compound & case & functional & remark & result \\
\hline
H2O adsorbed on Ru(0001) precovered with 1.9 (EtCp) per nm² & 1.59 nm² cell & RPBE//rev-vdW-DF2 & the same calculation in rev-vdW-DF2 missed its lab check on clean surfaces & adsorption energy (negative if bound) 0.17 eV \\
SiH2(CH3)2 adsorbed on the Ni(111) surface & - & RPBE//rev-vdW-DF2 & the same calculation in rev-vdW-DF2 missed its lab check; some starts fell apart, so it may be short-lived & adsorption energy (negative if bound) 0.21 eV; formation energy (against CH4(g), SiH4(g) and H2(g)) 0.86 eV \\